Computed values

cubic Lu₂O₃(110) covered by bcc Nb(110)
functional: r2SCAN+rVV10
remark: this method failed a lab check: work of separation
ideal work of separation (W_sep): 1.71 J/m²

hexagonal Ru(0001) covered by hexagonal Pd₂Ge(101̄0)
functional: r2SCAN+rVV10
ideal work of separation (W_sep): 3.52 J/m²
minimum atom–atom distance between film and substrate: 2.46 Å
contact potential difference Φ(Pd₂Ge) − Φ(Ru): -0.444 eV

cubic SrN₂O₆(111) covered by rhombohedral LiRhO₂(0001)
functional: r2SCAN+rVV10
ideal work of separation (W_sep): 0.389 J/m²
minimum atom–atom distance between film and substrate: 1.97 Å
interface dipole (ID): -1.90 eV

rhombohedral NiTiO₃(0001) covered by hexagonal La(0001)
functional: r2SCAN+rVV10
remark: this method failed a lab check: work of separation
ideal work of separation (W_sep): 2.66 J/m²

Fm-3m CaF2(110) on Pm-3m K3AuO(110)
functional: r2SCAN+rVV10
ideal work of separation (W_sep): 0.582 J/m²
minimum atom–atom distance between film and substrate: 2.29 Å
interface dipole (ID): 1.88 eV

β-FeSi₂(010) covered by wolframite InNbO₄(110)
functional: r2SCAN+rVV10
ideal work of separation (W_sep): 2.00 J/m²
minimum atom–atom distance between film and substrate: 1.69 Å
interface dipole (ID): -0.827 eV

Pmn21 Te2SO7(010) on Pnnm OsAs2(101)
functional: r2SCAN+rVV10
ideal work of separation (W_sep): 0.254 J/m²
minimum atom–atom distance between film and substrate: 2.20 Å
interface dipole (ID): -0.231 eV

cubic GaP(110) covered by orthorhombic Cr₃C₂(001), fit 2
functional: r2SCAN+rVV10
remark: this method failed a lab check: work of separation
ideal work of separation (W_sep): 2.89 J/m²

R-3m KTbS2(0001) on Pm-3m BaSnO3(100), fit 3
functional: r2SCAN+rVV10
ideal work of separation (W_sep): 0.712 J/m²
minimum atom–atom distance between film and substrate: 2.70 Å
interface dipole (ID): -2.43 eV

tetragonal RbAgO(110) covered by grossite CaAl₄O₇(110)
functional: r2SCAN+rVV10
ideal work of separation (W_sep): 1.53 J/m²
minimum atom–atom distance between film and substrate: 1.76 Å
interface dipole (ID): 2.94 eV

Sr(001) on CaF2(111) (fluorite structure)
functional: r2SCAN+rVV10
remark: this method failed a lab check: a work of adhesion's change between two substrates
separation work: 0.380 J/m²
adhesion work (no more than twice the surface energy of the metal): 0.385 J/m²
Young's contact angle: 94.6 deg

cubic YSb(100) covered by hexagonal ZrNi₃(0001)
functional: r2SCAN+rVV10
ideal work of separation (W_sep): 2.25 J/m²
minimum atom–atom distance between film and substrate: 2.52 Å
contact potential difference Φ(ZrNi₃) − Φ(YSb): 0.612 eV

Fm-3m LiF(100) on R-3m B6O(10-11)
functional: r2SCAN+rVV10
ideal work of separation (W_sep): 1.22 J/m²
minimum atom–atom distance between film and substrate: 1.43 Å
interface dipole (ID): -2.61 eV

cubic RbH(100) covered by cubic KCl(100), fit 2
functional: r2SCAN+rVV10
ideal work of separation (W_sep): 0.368 J/m²
minimum atom–atom distance between film and substrate: 3.02 Å
interface dipole (ID): 0.570 eV

perovskite KMgH₃(110) covered by hexagonal MoS₂(0001)
functional: r2SCAN+rVV10
ideal work of separation (W_sep): 0.250 J/m²
minimum atom–atom distance between film and substrate: 2.71 Å
interface dipole (ID): 0.0876 eV

Pb₃As₂Te₆ bilayer
functional: r2SCAN+rVV10
remark: this method failed a lab check: work of separation
work of adhesion (Wad): 0.375 J/m²

tetragonal CuGaS₂(110) covered by trigonal BaMg₂As₂(0001)
functional: r2SCAN+rVV10
ideal work of separation (W_sep): 0.856 J/m²
minimum atom–atom distance between film and substrate: 2.36 Å
interface dipole (ID): -1.75 eV

rutile RuO₂(100) covered by hexagonal Pt₂B(0001)
functional: r2SCAN+rVV10
ideal work of separation (W_sep): 1.93 J/m²
minimum atom–atom distance between film and substrate: 1.97 Å
contact potential difference Φ(Pt₂B) − Φ(RuO₂): -0.423 eV

Pmmn Cu3Sn(001) on Cmce Bi2TeO6(110)
functional: r2SCAN+rVV10
remark: this method failed a lab check: work of separation
ideal work of separation (W_sep): 1.34 J/m²

triclinic HfZrO₄(001) [baddeleyite (001)] covered by rhombohedral Bi₂Te₂S(0001)
functional: r2SCAN+rVV10
ideal work of separation (W_sep): 0.353 J/m²
minimum atom–atom distance between film and substrate: 3.00 Å
interface dipole (ID): -0.425 eV

P-3m1 BaMg2P2(10-11) on P-3m1 MgAl2C2(10-11)
functional: r2SCAN+rVV10
ideal work of separation (W_sep): 0.823 J/m²
minimum atom–atom distance between film and substrate: 2.22 Å
interface dipole (ID): -0.500 eV

antifluorite Na₂Te(111) covered by monoclinic Pt₅Se₄(001)
functional: r2SCAN+rVV10
remark: this method failed a lab check: work of separation
ideal work of separation (W_sep): 0.540 J/m²

P63/mmc PtSb(10-11) on R-3m Bi(0001)
functional: r2SCAN+rVV10
ideal work of separation (W_sep): 1.10 J/m²
minimum atom–atom distance between film and substrate: 2.79 Å
contact potential difference Φ(PtSb) − Φ(Bi): 0.884 eV

Au(001) on Si-ended Ti3SiC2(0001) (312 MAX structure)
functional: r2SCAN+rVV10
separation work: 2.93 J/m²
adhesion work (no more than twice the surface energy of the metal): 2.79 J/m²
Young's contact angle: 0 deg
film–substrate separation: 1.87 Å